First-principles data

- rhombohedral AgMgPdSr [R3m], substitutional Cu impurity at the Pd site (Cu_Pd), 1-in-8 replacement: r²SCAN+rVV10 ΔE_sub 1.20 eV
- thortveitite-type Ge2In2O7, substitutional Zr impurity at the In site (Zr_In), 1-in-6 replacement: r²SCAN (remark: doubtful) ΔE_sub -4.02 eV